Simulation summary

Sr2PtAgSn2 (Pmc21) by DFT-r2SCAN -> theoretical density 7.70 g/cm³, ΔE vs. competing phases 38 meV per atom, atomization energy per atom 3.83 eV/atom, D(E_F) 0.49 per eV per atom
LaPd2ZnAl (P4/nmm) by DFT-r2SCAN -> incompressibility 99 GPa
Al2CTe (I-42d) by DFT-r2SCAN -> incompressibility 96 GPa
Ga3Co2 (No. 164) by DFT-r2SCAN -> computed energy band gap 0.00 eV
C14 Fe2Zr, (20-23) facet by DFT-r2SCAN -> E_surf 2.49 J/m2
AuMg4Ba (No. 51) by DFT-r2SCAN -> computed energy band gap 0.00 eV
Fe4MnVSi2 (No. 166) by DFT-r2SCAN -> maximum magnetic moment on an individual atom 3.01 μB, μ_0M 0.54 T, absolute value of the spin polarization at E_F 100 %, ferromagnetic stabilization energy relative to the lowest competing magnetic order 8 meV per magnetic atom
AlMn2C (No. 194), (10-12) facet by DFT-r2SCAN -> E_surf 1.86 J/m2
AlFe2Nd (No. 51) by DFT-r2SCAN -> incompressibility 81 GPa
Al2NbTi3 (No. 164) by PBEsol with the coupling to phonons -> Sommerfeld coefficient 26.46 mJ/(mol K²)
AuInI4 (P21/m) by r2SCAN+rVV10 -> theoretical density 5.58 g/cm³, ΔE vs. competing phases 59 meV per atom, atomization energy per atom 2.41 eV/atom
Hf4CuSi4 (C2/m) by DFT-r2SCAN -> magnetization M 0.00 Bohr magnetons per atom
La2InGe2 (P4/mbm), (310) surface by DFT-r2SCAN -> E_surf 0.86 J/m2
IrFe3Sc2 (No. 166) by DFT-r2SCAN -> magnetization M 1.10 Bohr magnetons per atom
ScAl2F9 (P-3m1) by DFT-r2SCAN -> rigidity modulus 64 GPa, Young modulus 163 GPa
Ag3K2RbSb2 (No. 166), bands: hse06, direction: fastest, kelvin: 300, field: 100, length: 50 by ensemble Monte Carlo (on r2SCAN's valleys corrected by HSE06) -> electron peak velocity v_peak 0.53 10⁷ cm/s, field E at which electron v_d reaches 90% of v_max 21 kV/cm, relative decrease in electron velocity between the peak-velocity field and twice that field 17 %, electron drift velocity v_d at E = 100 kV/cm 0.36 10⁷ cm/s, average electron energy at 100 kV/cm 0.444 eV, average electron velocity over the first 50 nm at 100 kV/cm 0.92 10⁷ cm/s
InScS3 (No. 70) by r2SCANh -> magnetization M 0.00 Bohr magnetons per atom
CrB-type VB (Cmcm), (131) surface by DFT-r2SCAN -> E_surf 3.92 J/m2
AlRaSi5O2N7 (No. 1) by DFT-r2SCAN -> rigidity modulus 99 GPa, Young modulus 249 GPa
InFe2AgTe4 (No. 121) by r2SCAN+rVV10 -> theoretical density 5.78 g/cm³, ΔE vs. competing phases 95 meV per atom, atomization energy per atom 3.33 eV/atom
CdAg2GeTe4 (No. 82) by a photovoltaic cell's simulation (drift-diffusion, with HSE06's gap and AMSET on r2SCAN's bands) -> η_cell under solar irradiation 3.25 %, fill factor under solar illumination 47 %, short-circuit photocurrent normalised to incident solar power 455 mA/W, open-circuit photovoltage under sunlight 0.15 V
MgSb2Te4 (No. 166) by r2SCAN+rVV10 (remark: the crystal is unstable) -> ΔE for decomposition yielding solid Sb 0.04 eV per Sb atom
CaAl2Se2S2 (Ama2) by DFT-r2SCAN -> theoretical density 3.17 g/cm³, ΔE vs. competing phases 13 meV per atom, atomization energy per atom 4.40 eV/atom
Ga11Fe4Mn9 (No. 65), (310) facet by DFT-r2SCAN -> E_surf 1.36 J/m2